Computed values

Pb2AlTaO6 [Fm-3m], at 3 GPa
functional: SevenNet-0 (machine-learned potential)
remark: without LO-TO splitting
highest zone-center phonon frequency: 834 cm⁻¹